Calculated properties

Q: What does EAM (force field) give for CoNiPt4 (P4/mmm)?
A: The C44 is 93.16 GPa, the ν (Hill average) is 0.372, the polycrystalline longitudinal sound velocity is 4.270 km s⁻¹, the transverse acoustic velocity v_T in polycrystalline form is 1.928 km s⁻¹ and the Debye temperature from elastic wave velocities is 271.7 K.

Q: What does HSE06 give for Al2BaPtSi (I4mm) (keeping the BaMg2PtSi lattice)?
A: The DOS within ~0.2 eV of E_F is 0.388 states/eV per atom.

Task: estimate the PBEsol result for MnFe2Si (Fm-3m).
Answer: DOS within ~0.2 eV of E_F 0.996 states/eV per atom, average v_F 1.356 10⁵ m/s, spin polarization near E_F 98.13 % and largest on-site spin moment 2.412 Bohr magnetons

Task: estimate the HISS result for Ca2LaNbO6 (C2/m).
Answer: theoretical VBM–CBM gap 5.20 eV

In the lab, SrTiO3 (Pm-3m) shows a band gap of 3.25 eV (perovskite, indirect).
Task: estimate the LMBJ result for cubic strontium titanium trioxide (Pm-3m).
Answer: theoretical VBM–CBM gap 2.95 eV

Q: What does PBEsol give for AgF4P (P4/mmm)?
A: The formation energy from the elements is -1.32 eV per atom.

Task: estimate the OFR2 result for Pt3Si (Pm-3m).
Answer: mean atomic volume 14.5 A^3/atom

Task: estimate the r2SCAN result for K2ScTlI6 (R3).
Answer: CBM effective mass 1.30 m_0

Task: estimate the r2SCAN result for diiron silicide (Fe2Si) (P-3m1) (remark: doubtful).
Answer: DOS within ~0.2 eV of E_F 0.359 states/eV per atom, spin polarization near E_F 58.30 % and largest on-site spin moment 2.773 Bohr magnetons

Q: What does PET-OMat-S (machine-learned potential) give for B2NP (P-4m2) (-1% biaxial strain in the (001) plane)?
A: The mean atomic volume is 8.6 A^3/atom.

Q: What does PBEsol give for Zr4ZnSn (I422)?
A: The mean atomic volume is 20.9 A^3/atom.

Q: What does PET-MAD-S 1.6 (machine-learned potential) give for MgZnO2 (P4/mmm) (-1.5% uniaxial strain along [110])?
A: The total energy per atom referenced to zero strain is 1.439 meV per atom and the uniaxial tensile stress (negative in compression) is -3.314 GPa.

Q: What does rVV10 give for ordered In0.5Ga0.5S0.75Se0.25 (P3m1) (at 4.5 gigapascals)?
A: The lowest ω_opt(Γ) (< 0 if imaginary) is 31.22 cm⁻¹.

Task: estimate the PET-MAD-S 1.6 (machine-learned potential) result for LiInSSe (I212121) (+3% uniaxial strain along [100]).
Answer: mean atomic volume 24.7 A^3/atom

Task: estimate the r2SCAN result for ordered Ba0.5Sr0.5AlGaO4 (P-3) (under biaxial strain of -0.5% in the (0001) plane).
Answer: total energy per atom referenced to zero strain 0.514 meV per atom and mean in-plane stress σ_∥ (positive = tensile) -1.186 GPa

Task: estimate the PBEsol result for AsLiO4Zn (I-4).
Answer: mean atomic volume 12.9 A^3/atom

Task: estimate the AM05 result for Ir3Rh3V2 (P-6m2) (remark: doubtful: it includes the strain energy of another functional's geometry).
Answer: formation energy from the elements -0.46 eV per atom

Q: What does PBEsol give for Sn5S2Se2Te (R3m)?
A: The lowest ω_opt(Γ) (< 0 if imaginary) is 19.40 cm⁻¹.

Q: What does MACE-MPA-0 (machine-learned potential) give for CaGeO7SiZr (P1)?
A: The mean atomic volume is 13.5 A^3/atom.

Q: What does PBEsol give for La6OSTe4 (C2/m) (at 4 gigapascals)?
A: The lowest ω_opt(Γ) (< 0 if imaginary) is 52.45 cm⁻¹.

Task: estimate the r2SCAN+D3(BJ)-ATM result for Ti5VCN5 (P3m1).
Answer: mean atomic volume 9.4 A^3/atom

Q: What does N12 give for ordered InP0.75Sb0.25 (I-42m)?
A: The formation energy from the elements is -0.12 eV per atom.

Task: estimate the optB88-vdW result for niobium(IV) telluride (NbTe2) (P63/mmc).
Answer: DOS within ~0.4 eV of E_F 0.703 states/eV per atom

Q: What does PET-OMat-S+D3(BJ) (machine-learned potential) give for ordered Mg0.5Hg0.5Te (P-4m2) (under biaxial strain of -0.5% in the (001) plane)?
A: The total energy per atom referenced to zero strain is 0.160 meV per atom and the mean in-plane stress σ_∥ (positive = tensile) is -0.150 GPa.

Q: What does r2SCAN give for IrPtCuGa (F-43m)?
A: The formation energy from the elements is -0.33 eV per atom.

Q: What does PBEsol give for RaCd2Sb2 (P-3m1)?
A: The theoretical VBM–CBM gap is 0.00 eV.

Q: What does PET-OMAD-S (machine-learned potential) give for Ba2CuIr (R3m) (at 2 gigapascals) (remark: without LO-TO splitting)?
A: The highest phonon wavenumber at q = 0 (without LO–TO splitting) is 214 cm⁻¹.

Q: What does HSEsol give for MoNb2Ru9 (P-3m1)?
A: The theoretical VBM–CBM gap is 0.00 eV.

Task: estimate the BLYP result for BaSc2O2 (I4/mmm).
Answer: theoretical VBM–CBM gap 0.00 eV

Q: What does LDA give for Ag2InTi (F-43m)?
A: The DOS within ~0.2 eV of E_F is 0.625 states/eV per atom and the average v_F is 3.195 10⁵ m/s.

Q: What does PET-OMat-S (machine-learned potential) give for Ca2Ge2NiPt (P-4m2)?
A: The mean atomic volume is 20.5 A^3/atom.

Q: What does PBEsol+D3(BJ) give for Rb2Li2CaZnSe4 (C222)?
A: The lowest ω_opt(Γ) (< 0 if imaginary) is 56.23 cm⁻¹.